When Al4Ir6TaV [I4/mmm, No. 139] (+2.4% strain along the [001] axis, no transverse cell relaxation) is calculated with LDA, the near-Fermi-level density of states (DOS, window half-width ≈ 0.4 eV) is 0.392 states/eV per atom. We ran PBEsol+D3(BJ) on alpha-elemental nitrogen [Pa-3, No. 205] (at 1.5 GPa) and found that its volume per atom is 17.0 Å3/atom. When GeSb2Se4 [R-3m] is calculated with rVV10, the volume per atom is 26.9 Å3/atom. When C3Nb3Zr [R3m, No. 160] (at 3 GPa) is calculated with PET-OMat-S (machine-learned potential) (remark: without LO-TO splitting), the highest phonon wavenumber at q = 0 (without LO–TO splitting) is 643 cm⁻¹. We ran r²SCAN on Ga2In3P3Sb2 [R3m, No. 160] (+3% strain along the [1-100] axis, no transverse cell relaxation) and found that its average nearest-neighbor distance ⟨dNN⟩ is 2.544 Å, its smallest first-neighbour distance of phosphorus is 2.376 Å and its maximum distance from P to its first-shell neighbors is 2.619 Å. We ran r²SCAN+rVV10 on Au2NiZn [Pmmm, No. 47] and found that its near-Fermi-level density of states (DOS, window half-width ≈ 0.2 eV) is 0.471 states/eV per atom and its Fermi velocity averaged over the Fermi surface is 6.309 10⁵ m/s. We ran HISS on YCuS2 [P2/m] and found that its theoretical band gap Eg is 2.55 eV. We ran PBEsol on BaSrTe2 [P4/mmm, No. 123] and found that its total (electronic + ionic) dielectric constant is 12.9.